Calculated properties

We ran r²SCAN+rVV10 on the reaction C (second layer) + Si (top layer) → C (top layer) + Si (second layer) (direct exchange between the top two layers; the two bonded atoms swap places directly, with no adatom or vacancy to help) on biaxially strained (+1.5%) clean Si(001)-(2×1) (slab model with a 2.44 nm² lateral cell) (remark: not checked against measurements; the reference surface relaxed to a lower form) and found that its net energy change on reaction, ΔE is -0.56 eV.

When the elementary step cyclo[C(O)CCH2CHCCCH2CH2]* → cyclo[CCCH2CH2CCCH2CH]* + O* on the Ir(100) surface is calculated with r²SCAN+rVV10//rev-vdW-DF2 (remark: not checked against measurements), the ΔE_rxn (species adsorbed separately) is 0.15 eV.

We ran optB88-vdW//rev-vdW-DF2 on CH3NCH2* → CH3N* + CH2* on Co/Si-terminated CoSi2(110) (remark: not checked against measurements) and found that its ΔE_rxn (species adsorbed separately) is -0.73 eV.

We ran rev-vdW-DF2 on the SiH2Cl2* → SiHCl2* + H* step on Co/Si-terminated CoSi(100) carrying 0.6 preadsorbed 1,4-diisopropyl-1,4-diazabutadiene (iPr-dad) ligands per nm² (1.56 nm² cell, iPr-dad: 1,4-diisopropyl-1,4-diazabutadiene) (remark: not checked against measurements; an adsorbed state may be short-lived) and found that its ΔE_rxn (species adsorbed separately) is -0.11 eV.

We ran optB88-vdW//rev-vdW-DF2 on the elementary step SiH4* → SiH3* + H* on the Si-terminated (210) surface of HfSi (cell with b < c < a) (remark: not checked against measurements) and found that its ΔE_rxn (species adsorbed separately) is 0.04 eV.

We ran r²SCAN on r²SCAN+rVV10 geometries on the reaction Al-O + HF → Al-F + H-O of one molecule with one Al-O bond in a-LaAlO3 (one representative 1.77 Å bond forming angles of 98°, 101° and 139° at O, with 4 O ligands on the attacked Al and 1 Al and 3 La on the leaving O) (remark: the same calculation in r2SCAN+rVV10 missed its lab check on reaction energies; a learned potential made the glass; other bonds change too; the search is unsure in glasses with a metal; the molecule falls apart with no barrier; the attacked bond doesn't fully break; includes a lasting rearrangement of the glass) and found that its energy change on reaction, starting from the free gas and the gas-free glass (negative when favoured) is -0.10 eV.

When the reaction Cl* + H* → HCl(g) (recombinative desorption) at two neighbouring rebonded atoms at a step's foot (Si-Cl and Si-H) on 2×1-reconstructed Si(001) with rebonded SB steps, otherwise H-terminated (slab model with a 4.73 nm² lateral cell) is calculated with HSE06-D3(BJ)//r²SCAN+rVV10 (remark: not checked against measurements), the reaction energy to the separated products is 3.17 eV.

When the cleavage reaction N2H4(a) → 2 NH2(a) on the CH2CHCHCH2-covered Ru(0001) facet (2.0 CH2CHCHCH2 per square nanometre) (slab area 1.02 × 10⁻¹⁴ cm² per cell) is calculated with optB88-vdW//rev-vdW-DF2 (remark: not checked against measurements), the ΔE_rxn (species adsorbed separately) is -1.91 eV.

When SiH2Cl2* → SiH2Cl* + Cl* on the Ni-terminated (100) surface of δ-Ni2Si (b < a < c setting) with 5.7 CO/nm² preadsorbed (slab area 1.05 × 10⁻¹⁴ cm² per cell) is calculated with rev-vdW-DF2 (remark: not checked against measurements; the layer rearranges into a higher form than its reference, and a lower one may exist; an adsorbed state may be short-lived), the ΔE_rxn (species adsorbed separately) is -0.07 eV.

When the reaction Rh(EtCp)(cod)* → Rh(cyclo[CCH2CH2CHCHCH2CH2CH])(EtCp)* + H* on Rh(100) (cod: 1,5-cyclooctadiene) is calculated with r²SCAN+rVV10//rev-vdW-DF2 (remark: this method puts whole depositions too far uphill; an adsorbed state has a lower form, perhaps behind a barrier; an adsorbate's ring lies on the surface, and has nearly left its metal), the ΔE_rxn (species adsorbed separately) is -2.52 eV.

We ran r²SCAN+rVV10 on the reaction Na-O + H2 → Na-H + H-O of one molecule with one Na-O bond in a-Na2Si2O5 (typical-bond average, N = 2) (remark: this method missed its lab check on reaction energies; a learned potential made the glass; the search is unsure in glasses with a metal; many such bonds gave no path; at some sites the attacked bond doesn't fully break; at some sites it includes a lasting rearrangement of the glass) and found that its energy change on reaction, starting from the free gas and the gas-free glass (negative when favoured) is 1.54 eV.

When the reaction of adsorbed NH3 with adsorbed Cl to form adsorbed NH2 and adsorbed HCl on the Si-terminated (110) facet of Mo5Si3 is calculated with rev-vdW-DF2 (remark: not checked against measurements), the ΔE_rxn (species adsorbed separately) is 1.05 eV.

We ran RPBE//rev-vdW-DF2 on the reaction Ni(tmeda)* → Ni(CH3N(CH3)CH2CHN(CH3)CH3)* + H* on Al-terminated NiAl(100) (tmeda: tetramethylethylenediamine) (remark: this method puts whole depositions too far uphill) and found that its ΔE_rxn (species adsorbed separately) is -0.30 eV.

We ran optB88-vdW//rev-vdW-DF2 on the elementary step Si2H6_ad → 2 SiH3_ad on Mo(110) with a Br precoverage of 3.6 × 10¹⁴ atoms/cm² (slab area 1.12 × 10⁻¹⁴ cm² per cell) (remark: not checked against measurements; an adsorbate has partly split; it may split as it lands; an adsorbed state may be short-lived) and found that its ΔE_rxn (species adsorbed separately) is -0.32 eV.

When the etch step *ZnF + HCl(g) → *ZnF-Cl + H (on 1 F), where Cl is shared with Zn (HCl splitting its H-Cl bond) on wurtzite-phase ZnO(0001) after fluorination, with 5.6 bridging F per nm² (initial-state d(Zn–O) = 1.93, 1.93, 1.94 Å, d(Zn–F) = 2.07 Å, 1.08 nm² surface cell) is calculated with r²SCAN+rVV10 (remark: not checked against measurements; the polar slab has an unscreened field), the ΔE_rxn from isolated reactants to product is -1.20 eV.

We ran optB88-vdW//rev-vdW-DF2 on the reaction HI* + O* → OH* + I* on Si/Ti-terminated Ti5Si3(0001) (remark: not checked against measurements; the program warned about an electronic state; an adsorbed atom has sunk below the surface) and found that its ΔE_rxn (species adsorbed separately) is -0.92 eV.

When the reaction Si-O + H2S → Si-SH + H-O of one molecule with one Si-O bond in organosilica glass (SiCOH) with Si:CH3 = 3:1 (model composition Si30C10O55H30) (one 1.63 Å bond chosen for a low-energy final state, first coordination shell 3 O + 1 C around the attacked Si and 2 Si around the leaving O, whose bond angle is 151°) is calculated with PBE0-D3(BJ) on r²SCAN+rVV10 geometries (remark: the same calculation in r2SCAN+rVV10 missed its lab check on reaction energies; the glass is a bond-switching model), the energy change on reaction, starting from the free gas and the gas-free glass (negative when favoured) is -0.14 eV.

When the reaction C2* → 2 C* on Al-terminated Ni2Al3(10-11) is calculated with r²SCAN+rVV10//rev-vdW-DF2 (remark: not checked against measurements), the ΔE_rxn (species adsorbed separately) is -1.71 eV.

When the reaction Al(CH3CH(CH2)CH3)Cl* → Al(CH3CH(CH2)CH3)* + Cl* on Al-terminated D023-ZrAl3(110) is calculated with optB88-vdW//rev-vdW-DF2 (remark: this method puts whole depositions too far uphill), the ΔE_rxn (species adsorbed separately) is 0.06 eV.

When the reaction Al(N(CH3)2)(hfac)* → Al(hfac)* + N(CH3)2* on Al/Cu-terminated η2-CuAl(001) (axes b < c < a) (hfac: hexafluoroacetylacetonate) is calculated with rev-vdW-DF2 (remark: this method puts whole depositions too far uphill), the ΔE_rxn (species adsorbed separately) is 0.66 eV.

We ran r²SCAN+rVV10 on the reaction SiH2Cl* → SiHCl* + H* (decomposition of an adsorbed fragment; the group's H moves to a surface Ge atom that is two bonds from its site, and its Si atom bonds to a surface Ge atom that is two bonds from its site) at the two atoms of one dimer (Ge-SiH2Cl and Sn-Cl) on otherwise clean Ge(001)-2×1 (2.56 nm² cell) (remark: not checked against measurements; the reference surface relaxed to a lower form) and found that its ΔE_r (product at best site found) is -0.14 eV.

We ran RPBE//rev-vdW-DF2 on the reaction Hf(N(CH3)2)2(NH2)(Cp)* → Hf(N(CH3)2)(NH2)(Cp)* + N(CH3)2* on Hf/N-terminated HfN(100) (remark: this method puts whole depositions too far uphill) and found that its ΔE_rxn (species adsorbed separately) is -0.73 eV.

When the reaction Cu(hfac)* + H* → Cu* + Hhfac* on Al/Cu-terminated θ-CuAl2(101) (Hhfac: hexafluoroacetylacetone (enol), hfac: hexafluoroacetylacetonate) is calculated with RPBE//rev-vdW-DF2 (remark: this method puts whole depositions too far uphill), the ΔE_rxn (species adsorbed separately) is 0.32 eV.

When the reaction Ti(CH3NCH2)(N(CH3)2)2(Cp)* → Ti(N(CH3)2)2(Cp)* + CH3NCH2* on Si-terminated TiSi(210) (axes b < c < a) is calculated with rev-vdW-DF2 (remark: this method puts whole depositions too far uphill), the ΔE_rxn (species adsorbed separately) is -1.40 eV.

We ran rev-vdW-DF2//r²SCAN+rVV10 on the ligand transfer F* + AlH(CH3)2 → H* + AlF(CH3)2, which hands H to a top La atom (originally bonded to 9 F) on (0001) facet of LaF3 (periodic surface cell, 1.33 nm² in area) (remark: not checked against measurements; other bonds change too) and found that its ΔE (separated reactants → separated products) is 0.49 eV, its ΔE from separated reactants to adsorbed products, prior to desorption is -0.97 eV and its E_des of the gaseous product is 1.47 eV.

We ran ωB97M-V//r²SCAN+rVV10 on the etch step (*N)2(*NH)SiF + HF(g) + NH3(g) → (*N)(*NH)SiF2 + *NH + NH3(g) (HF breaking the Si-N back bond (to *N), with NH3 as the proton's relay) on β-Si3N4(0001) surface with 6.0 NH2 and 6.0 NH groups per nm² (periodic surface cell, 1.50 nm² in area) (remark: not checked against measurements) and found that its ΔE (separated reactants → separated products) is 0.09 eV, its energy of reaction at the most favorable site found, from isolated reactants to desorbed products is -0.16 eV and its ΔE from separated reactants to adsorbed products, prior to desorption is -0.14 eV.

When the reaction Si-H + NH3 → Si-NH2 + H2 of one molecule with one Si-H bond in silicon-rich hydrogenated amorphous silicon nitride (SiN:H) with 13% H (modelled as Si52N56H16) (lowest found in a search over such bonds) is calculated with r²SCAN on r²SCAN+rVV10 geometries (remark: the same calculation in r2SCAN+rVV10 missed its lab check on reaction energies; the glass is a bond-switching model), the reaction energy E_rxn (w.r.t. the isolated molecule and bare glass, by-product outgassed, negative if downhill) is -0.69 eV.

When the dissociation step Al(N(CH3)2)2Cl(ad) → Al(N(CH3)2)2(ad) + Cl(ad) on the Al/Ru-terminated RuAl(110) slab is calculated with RPBE//rev-vdW-DF2 (remark: this method puts whole depositions too far uphill), the ΔE_rxn (species adsorbed separately) is 0.56 eV.

When the reaction SiH3CH3* → SiH2CH3* + H* on Si-terminated NiSi2(111) precovered with 5.2 CH2CHCH2 per nm² (1.15 nm² cell) is calculated with r²SCAN+rVV10//rev-vdW-DF2 (remark: not checked against measurements; the surface itself rearranges; the layer has a lower arrangement that the search missed; the search may have missed a lower arrangement of the layer), the ΔE_rxn (species adsorbed separately) is -0.73 eV.

When the etch step (*O)2(*S)SiF + HF(g) + NH3(g) → (*O)(*S)SiF2 + *OH + NH3(g) (HF breaking the Si-O back bond, with NH3 as the proton's relay; S in place of one of the site's O neighbours) on OH-terminated α-cristobalite SiO2(101) (4.9 single silanols/nm²) (periodic surface cell, 1.63 nm² in area) is calculated with r²SCAN+rVV10 (remark: not checked against measurements; the product is barely a minimum), the ΔE from separated reactants to adsorbed products, prior to desorption is -0.57 eV.

When Si2H6* + F* → SiH3SiH2* + HF* on Si/Ti-terminated C54-type TiSi2(131) (a < b < c setting) is calculated with r²SCAN+rVV10//rev-vdW-DF2 (remark: not checked against measurements; an adsorbate has partly split), the ΔE_rxn (species adsorbed separately) is 0.73 eV.

When SiF(CH3)3(a) → SiF(CH3)2(a) + CH3(a) on the platinum (111) surface is calculated with r²SCAN+rVV10//rev-vdW-DF2 (remark: not checked against measurements), the ΔE_rxn (species adsorbed separately) is -1.22 eV.